Computed values

a free-standing (001) film of 4 cation layers cut from polar orthorhombic (Pca21) HfO2, polar axis c, with 2 H2O taken up on each face and 1 × (H⁺ taken off on the positive face and H⁺ added on the negative face) per 26 Å² cell by r²SCAN+rVV10 (remark: not checked against measurements) => surface stress along the 5.01 Å cell edge (tensile positive) -0.06 N/m, surface stress component perpendicular to the 5.01 Å axis (positive in tension) -1.46 N/m, absolute in-plane shear surface stress parallel to the 5.01 Å cell edge 0.43 N/m